Calculated properties

* antifluorite K2Se [Fm-3m], on the lattice of K2S: PBE+D3(BJ) (remark: doubtful) hole effective mass (harmonic mean over directions) 2.564 m_e
* zinc-blende cadmium selenide, -1.6% uniaxial strain along [001]: DFT (LDA) hole effective mass (harmonic mean over directions) 0.130 m_e, E_strain 0.560 meV per atom, uniaxial stress σ (positive in tension) -0.389 GPa; vs experiment: unstrained CdSe (P63mc): hole mass 0.6 m_e (density-of-states)
* tetragonal Mg1 S3 Zn2 [I-4m2, tetragonal]: GLLB-SC hole effective mass (harmonic mean over directions) 0.538 m_e
* ScAl2N3 [P3m1], +1% uniaxial strain along [0001]: PBE+D2 (remark: doubtful) hole effective mass (harmonic mean over directions) 1.749 m_e